## hydroxylated α-cristobalite SiO2(101) (4.9 OH/nm², single silanols), etch step (*O)3SiBr + HCl(g) → (*O)2SiBrCl + *OH (HCl breaking the Si-O back bond), 1.63 nm² supercell
r2SCAN+rVV10 results
zero-point energy term ΔZPE in the reaction barrier from the adsorbed state: 0.07 eV
ΔE_ZPE of the transition state vs. separated reactants: 0.12 eV
ΔZPE_ads (before reaction): 0.06 eV
zero-point term in the energy of reaction, referenced to the separated reactants: 0.12 eV

## the reaction Hacac* → acac* + H* on Ni/Si-terminated NiSi(111), Hacac: acetylacetone (enol), acac: acetylacetonate
optB88-vdW//rev-vdW-DF2 results
remark: the same calculation in rev-vdW-DF2 missed its lab check
Ea from the adsorbed reactant: 0.31 eV
transition-state energy relative to the gas-phase reactant: -1.42 eV

## missing oxygen atom in a low-density amorphous InGaZnO4 network of 5.24 g/cm³, realization no. 5 of the 168-atom cell
HSE06 (relaxed in HSE06) + transition-state theory with r2SCAN prefactors results
remark: a learned potential made the glass; not checked against measurements; the highest saddle's energy is only estimated; corrected for the glass's own relaxation
activation energy Ea for diffusion of the defect with charge +2 between 100 and 400 °C: 2.11 eV
log₁₀(D₀ / cm² s⁻¹) for charge state +2, 100–400 °C: 0.2

## the reaction HCOOH* + Cl* → HCOO* + HCl* on Ir(111)
rev-vdW-DF2 results
remark: not checked against measurements
reaction energy with each species adsorbed separately: 0.55 eV

## Cu (Fm-3m, no. 225), Al dissolved
optB86b-vdW on r2SCAN geometries results
remark: the same calculation in r2SCAN missed its lab check on differences between solutes
equilibrium vacancy-mechanism diffusion activation energy Q, measured from its lowest-energy site: 1.78 eV

## gas-phase dissociation 2-C5F8 → CF3CCCF2CF2 + F, parent molecule: octafluoro-2-pentyne
PBE0-D3(BJ)//ωB97X-D3(BJ) results
remark: not checked against measurements
bond dissociation energy at 0 K: 5.13 eV

## post-reaction complex for the gas-phase ligand metathesis SiH2I2 + AlH3 → SiH3I + AlH2I, 2S+1 = 1
ωB97X-D3(BJ) results
silicon–iodine distance for the bond that the reaction cleaves: 3.79 Å
Mayer bond order of the Si–I bond broken in the reaction: 0.04
aluminum–hydrogen distance for the bond that the reaction cleaves: 3.36 Å
Mayer bond order of the Al–H bond broken in the reaction: 0.00
silicon–hydrogen distance for the bond that the reaction forms: 1.47 Å
Mayer bond order (MBO) of the Si–H bond created during the reaction: 0.95

## NiAl (Pm-3m, no. 221), Fe substituting for Al at the (112) antiphase boundary, displacement vector 1/2[11-1]
PBEsol on r2SCAN geometries results
remark: not checked against measurements
ΔE_seg (site adjacent to the fault plane, nearest position, negative = segregation favored): -0.389 eV

## I-loss channel forming OH⁻ in DEA to gaseous HOI
PBE0-D3(BJ)//ωB97X-D3(BJ) results
remark: not checked against measurements
Eth (thermochemical, 0 K): 0.37 eV

## gas-phase reaction TiCp(OEt)3 → TiCp(OEt)2 + OEt
ωB97M(2)//PBE0-D3(BJ) results
remark: not checked against measurements
bond strength as the dissociation enthalpy at T = 298 K: 359.4 kJ mol⁻¹

## zinc-blende GaAs (F-43m), N on As's site next to a vacancy of Ga, charge -2, spin 1/2, about C1 symmetry, nucleus: As with 4 Ga at 2.45 to 2.50 Å, 4.16 Å from the atom with the most spin
DD-PBE0 on HSE06 geometries results
remark: the isotropic part lacks core polarization
isotropic hyperfine coupling to arsenic-75: 18.7 MHz
axial component T of the As-75 hyperfine tensor (A∥ = a_iso + 2T): 16.2 MHz

## O-site N in amorphous In-Zn mixed oxide ([In]:[Zn] = 1:5), at an O site with original Zn–O bond lengths of 1.96, 1.99, 2.01 and 2.09 Å
DFT-HSE06 results
remark: a learned potential made the glass; not checked against measurements, and a related check on crystals missed; the RPA puts such levels lower in energy; one site in one model
(+/−) level's depth below the conduction band minimum: 0.54 eV